When the reaction C2H4* → CH2CH* + H* on RuAl(110) is calculated with non-spin-polarized r²SCAN+rVV10//rev-vdW-DF2 in VASP (remark: the same calculation in rev-vdW-DF2 missed its lab check; these minima needn't be the lowest), the forward energy barrier measured from the nearest reactant-side minimum along the reaction path is 0.255 eV and the reverse activation energy relative to the adjacent product-side local minimum is 0.576 eV. When bond scission in CHCHCHCCH* to give CHCHCCH* and CH* on the NiSi(010) facet is calculated with non-spin-polarized r²SCAN+rVV10//rev-vdW-DF2 in VASP (remark: the same calculation in rev-vdW-DF2 missed its lab check; these minima needn't be the lowest), the forward energy barrier measured from the nearest reactant-side minimum along the reaction path is 0.771 eV and the reverse activation energy relative to the adjacent product-side local minimum is 0.835 eV.